Computed values

Zr2Sb(100) slab (I4/mmm), 10.2 Å thick film by PBEsol => work function 3.64 eV